Q: What does GGA-PBEsol give for 413 MAX phase Ti$_4$AlN$_3$ (under biaxial strain of +1% in the (0001) plane)?
A: The (0001) out-of-plane strain is -0.541 %.

Task: estimate the revPBE result for α-WO$_3$ (space group #129).
Answer: calculated energy band gap 0.69 eV
In the lab, WO3 (P21/c) shows a band gap of 2.7 eV (indirect).